Calculated properties

formula  system  functional  remark  net GPC (Ir, 100 °C) [atoms/nm²]  net GPC (Ir, 200 °C) [atoms/nm²]  net GPC (Ir, 300 °C) [atoms/nm²]
two-step (AB) thermal ALD of Ir on single-crystal Ir(111), A = IrF6, B = (CH3)3CNH2  doses: 10 Pa for 2 s then 100 Pa for 10 s, with 5 s purges  a mean-field microkinetic model on RPBE//rev-vdW-DF2 (worse than guessing on published processes)  this model missed its lab check; no growth of Ir; that may be false, as this functional puts deposition too far uphill  0.00  0.00  0.00